First-principles data

crystal; space group; system; method; remark; result
IrAl; Pm-3m; Na migration by the vacancy mechanism, on Al's site, paired with a vacancy of Al; RPBE on r2SCAN geometries; "the same calculation in r2SCAN missed its lab check; may not be converged with the cell's size; an upper bound"; activation energy of diffusion at a fixed vacancy concentration 2.47 eV
Li/Sc co-doped zinc-blende ZnO (16.7% Li and 16.7% Sc, as fractions of cation sites); -; relaxed lattice parameters and positions (zero stress), one Zn₃₂Li₈Sc₈O₄₈ SQS, no configurational averaging; r2SCAN+rVV10; not checked against measurements; a 4.556 angstrom
α-cristobalite SiO2(101) with 4.9 single silanols per nm²; -; band of the Si-O stretch of O bonded to Hf and Si (one mode per cell) at the reacting site after the step Hf-O-H* + GaMe3 → Hf-O-GaMe2* + CH4 (earlier: HfCl4 binds at O-H and loses Cl as HCl, then H2O replaces the grafted group's Cl with OH, releasing HCl (three times)), 1.6 nm² cell; r2SCAN+rVV10; "such values missed their lab check in r2SCAN+rVV10; the product may have lower forms"; "wave number (harmonic) 1036 1/cm; harmonic vibrational frequency upon H-to-D isotopic substitution 1035 1/cm"
HfC; Fm3̄m, no. 225; Ag diffusing by the vacancy mechanism, substituting for Hf, as a complex with a vacant Hf site; RPBE on r2SCAN geometries; "not checked against measurements; an upper bound; a lower path may be missing; activation energies built on it missed their lab check"; "barrier to long-range 3D migration 6.19 eV; highest saddle-point energy for solute jumps, relative to the most stable solute–vacancy pair 3.07 eV"
In-Ga-Zn oxide (amorphous, 2:1:3 metal atomic ratio); -; "In atom (bonded to 5 O; 3.37 Å from the defect) at interstitial H (charge -1; as a hydroxyl; nearest metals Zn at 2.5 Å, Zn at 2.5 Å, In at 2.7 Å, Ga at 2.7 Å and Zn at 3.2 Å)"; LAK on r2SCAN geometries; "such values missed their lab check, which had only other elements; a learned potential made the glass; it may ionize in a larger cell; metals trap two of the electrons, and in HSE06 such forms are almost never as stable as charge +1"; ¹¹⁵In nuclear quadrupole coupling constant (C_Q) 209 MHz
monoclinic Ga₂O₃; -; native O interstitial, total magnetic moment 1 μB for q = -1 and 0 μB for q = -2, metastable configuration at q = -2; DD-r2SCAN; "one charge is never the lowest (negative U); one vibration describes it poorly; the host also self-traps holes; such barriers missed their lab check, and real ones can be far lower"; non-radiative hole-capture barrier by Marcus theory, starting from charge state -2 0.25 eV
rutile SnO2; P42/mnm; N on O's site next to Sb on Sn's site, charge +1, spin 1/2, about Cs symmetry, nucleus: O with 1 Sb at 2.01 Å and 2 Sn at 2.09 to 2.13 Å, 2.62 Å from the atom with the most spin; HSE06; -; "principal component of A(¹⁷O) with the smallest absolute value 2.55 MHz; ¹⁷O principal hyperfine coupling constant (middle by magnitude) 6.28 MHz; principal component of A(¹⁷O) with the largest absolute value 7.17 MHz; core-polarisation term of the isotropic ¹⁷O HFCC 0.02 MHz"
splitting of adsorbed C2 into 2 adsorbed carbon atoms on the silicon-terminated (110) face of Mo₅Si₃; -; -; optB88-vdW//rev-vdW-DF2; not checked against measurements; energy of reaction with all species adsorbed separately 0.00 eV
Ir(111) with 0.25 ML of O in fcc hollows, (2×2); -; "band of the skeletal bend at C bonded to three C and Pt (mixed with the Pt-C stretch of CH bonded to two C, Ir and Pt; the lower in wavenumber of 2 such; one mode per cell) at the reacting site after the step Pt(MeCp)Me3 → C9H15Pt* + H* (Pt(MeCp)Me3 dissociates at a C-H bond of the ring's methyl), 1.0 nm² surface cell"; rev-vdW-DF2; "such values missed their lab check in r2SCAN+rVV10; the product may have lower forms"; wave number (harmonic) 363 1/cm
Si; -; interstitial Al, charge state +2, 1 unpaired electron, free-carrier scattering neglected, defect concentration 1 × 10²⁰ cm⁻³; r2SCAN + T-matrix and Boltzmann transport; "this method missed its lab check on dopants that give free carriers; leaves out scattering by the defect's spin or reorientation"; "mode-averaged phonon-defect scattering rate at ν = 1 THz 0.034 ns⁻¹; mode-averaged phonon-defect scattering rate at ν = 1.5 THz 0.21 ns⁻¹; mode-averaged phonon-defect scattering rate at ν = 2 THz 0.91 ns⁻¹; mode-averaged phonon-defect scattering rate at ν = 3 THz 18 ns⁻¹; mode-averaged phonon-defect scattering rate at ν = 4 THz 76 ns⁻¹; mode-averaged phonon-defect scattering rate at ν = 6 THz 62 ns⁻¹"
isolated Cu adatom on Al(111) with 25% Si in the top layer; -; -; r2SCAN+rVV10; "the adatom is metastable, as it's lower once it enters or rearranges the surface; it's partly embedded in the top layer; the added element's arrangement is assumed"; "minimum adatom–Si distance in the ground-state adsorption geometry 2.20 angstrom; elevation above the unadsorbed surface's outermost atom at the energetically lowest site 0.97 angstrom; magnitude of the Hirshfeld atomic spin population N↑ − N↓ of the adatom at the minimum-energy site 0.00 μB"
alpha-Al2O3; R-3c; C on O's site next to Zn on Al's site, in its lowest form at each charge; r²SCAN; not checked against measurements; "trap level Et − Ev (+1/+2) 2.26 eV; pressure coefficient of ε(+2/+1) − EV -13 meV/GPa; shift per unit pressure of the (+2/+1) trap depth measured from the conduction band edge, EC − ET 62 meV/GPa"
polar orthorhombic (Pca21) HfO2 with Ca on 6.25% of the cation sites and compensating vacancies on 3.12% of the O sites; -; (111) film at +2% biaxial strain, one quasi-random Hf30Ca2O62 cell, uniform polarization reversal with the polar and spacer layers swapping roles; HSE06 on r2SCAN+rVV10 geometries; -; calculated bandgap energy (at the transition state) 5.50 eV
reaction cyclo[C(CH3)(NCH3)N(CH3)Si]* → SiC(CH3)(NCH3)2* on Ni/Si-terminated NiSi(010) (axes b < a < c); -; -; RPBE//rev-vdW-DF2; "not checked against measurements; a bond is so stretched that an adsorbate may be little more than its pieces; the surface itself rearranges; a pose that displaces a surface atom is lower"; energy of reaction with all species adsorbed separately -0.01 eV
hydrolytic cleavage of the silicon–oxygen bond of the SiO₂ model compound Si(OH)F₂-OSi(OH)₃ facilitated by aqueous NH₃; -; microsolvated by 3 extra waters, 1 mol/L etchant, associative route; ωB97M-V/SMD//B3LYP-D4; "this method missed its lab check; the change with temperature is unreliable"; "ΔG‡ at 80 °C (maximum rise in G from the reactants or any prior minimum) 56.5 kJ/mol; log10 of the reaction rate per bond in 1/s from the Eyring equation at 80 °C with 1 M etchant 4.5"
intermediate of the gas-phase reaction Hf(CH3)2Cp2 + Si(OH)3(Si(OH)3) → Hf(Si(OH)3)(CH3)Cp2 + Si(OH)3(CH3); -; "singlet, whose only reacting bonds are the old Si-Si and the new Si-C; second reactant: a molecular model of an oxygen vacancy, which is an Si-Si bond; surface modeled: silica"; ωB97X-D3(BJ); -; "Si–C distance (bond formed in the reaction) 1.88 angstrom; Mayer bond order (MBO) of the Si–C bond created during the reaction 1.17"
Cu; Fm3̄m, no. 225; substitutional Mn-Cl pair (both on Cu sites), 108-site supercell, pair separation 3.74 Å, lattice-site separation 3.57 Å, 4 common host neighbors; RPBE on rescaled r2SCAN geometries; the same calculation in r2SCAN missed its lab check on indium's pairs in Cu and Ag; binding energy Eb (positive values indicate an attractive interaction) -0.029 eV
rutile GeO₂; P4₂/mnm, no. 136; Cd on the Ge site, charge -1, spin 1/2, about D2h symmetry, nucleus: Ge with 6 O at 1.87 to 1.91 Å, 5.76 Å from the atom with the most spin, mean of 2 alike; DD-PBE0 on HSE06 geometries; the isotropic part lacks core polarization; "isotropic ⁷³Ge hyperfine constant 1.18 MHz; ⁷³Ge anisotropic hf coupling A_aniso (A∥ = A_iso + 2A_aniso) -0.02 MHz"
Si–N bond cleavage in Si(NH₂)₂(OH)-N(SiH₃)₂ (a silicon nitride cluster model) by OH⁻ with N(CH₃)₄⁺ in aqueous solution; -; 3 more waters included explicitly, 1 mol dm⁻³ etchant with its components already associated, proceeds associatively; LC-ωPBE-D3(BJ)/SMD//B3LYP-D4; this method missed its lab check; "reactant-complex free energy at 25 °C, referenced to the free reactants -8.0 kJ/mol; Gibbs energy of activation for TS1 measured from the separated reactants (Si-O formation and H transfer, 25 °C) 51.3 kJ/mol; ΔG(INT) vs. separated reactants (adduct, 25 °C) 21.4 kJ/mol; relative Gibbs energy of TS2 (Si-N cleavage and H transfer, 25 °C, separated reactants = 0) 59.4 kJ/mol; Gibbs energy ΔG of the post-reactive complex relative to the reactants at infinite separation (25 °C) -25.5 kJ/mol"
Si-site Ti near the boundary between SiO₂ and polar-face 4H-SiC; -; 1.3 Å into the amorphous SiO2 from interface 2, the C face, (000-1), of 4H-SiC against SiO2, at a site bonded to 1 C + 3 O; HSE06; "one site in one model; shallow levels aren't counted"; stable charge state across the 4H-SiC band gap 0.00 e
F-covered AlN(0001) (3 F per 4 topmost Al); -; "F atom (bonded to W; F-W 1.83 Å) of intact adsorbed WF6, coverage 1.00 × 10¹⁴ cm⁻²"; r2SCAN ΔSCF on r2SCAN+rVV10 geometries; "not checked against measurements; the slab has an unscreened polarization field; a bond of the surface opens"; initial-state contribution to the F 1s core-level shift relative to F bonded to W in gas-phase WF₆ 0.71 eV
Al₇BN₈; Cm, no. 8; Pd on the Al site, ordered alloy, Wyckoff position 4b coordinated by 4 N atoms at 1.90 Å on average, using elemental reservoirs; rev-vdW-DF2 with HSE06 band edges; not checked against measurements; "midgap formation energy 6.45 eV; favoured charge state with the Fermi energy at the middle of the band gap 0.00 e"
wet-etch step in which H₃PO₄ in water breaks the Sn-O bond of the SnO₂ cluster model Sn(OH)₃-OSn(OH)₃; -; 1 more explicit water molecule(s), etchant 1 M, mechanism in which the metal first takes up the new group; ωB97M-V/SMD//B3LYP-D4; "this method missed its lab check; in ωB97M-V/SMD it lies below a neighboring minimum, so is no barrier from that side; includes the metal's uptake of water; the metal may hold too few waters; forms with a further bridge, which can be much lower, were left out"; "free energy of the Sn–O bond-forming transition state TS1 relative to the isolated reactants at 25 °C -30.3 kJ/mol; Gibbs free energy of TS3 (Sn-O bond cleavage) relative to the separated reactants at 25 °C -30.7 kJ/mol"
monoclinic HfO₂(1̄11) hydroxylated to 2.3 bridged and 2.3 terminal OH groups/nm²; -; "Ti atom (in C6H14O2Ti; bonded to 2 O, and to 3 O of the surface) of the adsorbed product of the step O-H* + O-Ti(OiPr)3* → (O)2Ti(OiPr)2* + iPrOH (earlier: Ti(OiPr)4 binds at O-H and loses OiPr as iPrOH), coverage 0.76 × 10¹⁴ cm⁻²"; r2SCAN+rVV10; the product may have lower forms; "shortest Ti–O bond 1.79 angstrom; longest Ti-O bond distance 2.01 angstrom; shortest Ti–O_surf bond distance 1.75 angstrom; longest Ti–O(surf) bond length 2.29 angstrom; height h above the top non-H atom of the adsorbate-free slab 0.3 angstrom"
amorphous oxide of In and Zn in the atomic ratio 1:5; -; Zn atom (bonded to 4 O at 1.91 to 2.09 Å), non-defective cell, melt-quench realization 6; r²SCAN; "such values missed their lab check; a learned potential made the glass"; "QCC C_Q for Zn-67 36.1 MHz; electric field gradient asymmetry parameter 0.20"
amorphous InGaZnO4 of low density (5.24 g/cm³); -; "O atom (bonded to 2 In and 1 Zn; 2.08 Å from the defect) at an O vacancy with one H 3.7 Å away (charge -1; as H on metal; the missing O was bonded to 1 In and 2 Zn; the metals nearest to the vacant site are In at 1.7 Å, Zn at 1.8 Å, Zn at 1.9 Å, Zn at 2.5 Å and Zn at 3.2 Å)"; HSE06 on r2SCAN geometries; "such values missed their lab check; a learned potential made the glass; metals trap two of the electrons, and in HSE06 such forms are almost never as stable as charge +1"; ¹⁷O quadrupolar coupling constant C_Q 3.04 MHz
ordered Mg₀.₁₂₅Zn₀.₈₇₅Se; F4̄3m, no. 216; Sn on the Mg site, ordered alloy; r2SCAN with HSE06 band edges; a further charge may be stable; "maximum stable charge state 2 e; lowest stable net charge 0.00 e"
MoCl₅* + SiCl₃* → MoCl₄* + SiCl₄* on the Si-terminated hexagonal MoSi₂(101̄1) surface; -; -; rev-vdW-DF2; "this method puts whole depositions too far uphill; the surface itself rearranges"; energy of reaction with all species adsorbed separately 0.21 eV
the reaction SiH3Cl* → SiH3* + Cl* on Si-terminated MnP-type RhSi(011) (axes b < a < c) precovered with 4.4 CH2CHCH2 per nm²; -; 1.58 nm² cell; rev-vdW-DF2; "this method missed its lab check on clean surfaces' barriers; the layer rearranges into a higher form than its reference, and a lower one may exist; the path may rise further; only an estimate, as no saddle converged"; "reverse barrier height, Eb,rev, from products at infinite separation on the surface 1.62 eV; ETS relative to the gas-phase reactant 0.97 eV"
interstitial F in amorphous Ga-Zn-O with an Ga/Zn atomic ratio of 1/2; -; at a site where it rests at charge -1 as a fluoride ion, with F bonded to Zn at 2.05 Å, Zn at 2.05 Å, Zn at 2.09 Å, Zn at 2.44 Å, Fermi level at the conduction band minimum, against ½F2; r²SCAN; "a learned potential made the glass; not checked against measurements; one site in one model"; defect formation energy, q = -1 -3.44 eV
Ta at the coincidence interface of Cu(111) with Ta-terminated trigonal Ta2N(0001); -; one impurity atom per 0.72 nm², near-coincidence match of 13:9 surface cells, in-plane rotation 13.9°, misfit accommodated by straining Ta₂N -1.2% and -1.2%; PBEsol; "the same calculation in r2SCAN missed its lab check; an idealized interface, with no sites tried inside the Ta2N; the conductor would break within itself first"; Rice-Wang change in cleavage work per impurity atom (negative when embrittling), impurity left on the Ta₂N side of the cleaved interface 1.08 eV
In-Ga-Zn oxide (amorphous, 5:1:6 metal atomic ratio); -; O atom (neighbours Ga at 1.81 Å (which has 4 O), Zn at 1.89 Å (4 O), Zn at 1.94 Å (4 O)), quenched sample no. 6, free of defects, convolved with a 1 eV broadening function, energies calibrated on the observed peak of ZnO; LAK with a full core hole on r2SCAN geometries; "not checked against measurements; a learned potential made the glass"; "O K-edge absorption cross section at the 1st of 4 peaks 0.82 Mb; O K-edge XAS intensity at the top of peak 2 of 4 (as a cross section) 1.05 Mb; σ_peak (O K-edge XAS, peak 3 of 4) 0.43 Mb; O K-edge absorption cross section at the 4th of 4 peaks 0.40 Mb"